According to DFT (r2SCAN), the ErPtIn (11-21) surface (space group P-62m) (terminated by Pt<sub>0.5</sub>In (out of PtIn) over Er and, on the other side, terminated by 0.5 Pt (out of PtIn) over 2 Pt) has a mean surface excess energy per unit area of 1.27 J/m² and an average tensile surface stress (τ<sub>11</sub> + τ<sub>22</sub>)/2 of 1.1 N/m.

At the hybrid DFT (HSE06) level, the CsLaP<sub>4</sub>O<sub>12</sub> (001) surface (space group P2<sub>1</sub>) (terminated by O (out of PO) over P (out of PO) and O, from the bulk band edges) shows a CBM depth below vacuum of 2.23 eV.

At the hybrid DFT (HSE06) level, a substitutional phosphorus atom neighboring a substitutional phosphorus atom in germanium shows a μ<sub>spin</sub>(q = +2) of 0 μB, a μ<sub>spin</sub>(q = +1) of 1 μB and a μ<sub>spin</sub>(q = 0) of 0 μB.

At the hybrid DFT (HSE06) level, a calcium dopant on a gallium site neighboring a germanium dopant on a gallium site in monoclinic gallia shows a complex binding energy (Fermi level at the host's own trapped hole's level, positive if bound) of 0.02 eV, a complex binding energy (Fermi energy at mid-gap, positive if bound) of 0.50 eV, a complex binding energy (Fermi energy at the conduction band edge, positive if bound) of 0.50 eV and a complex binding energy (neutral defects, positive if bound) of 3.92 eV.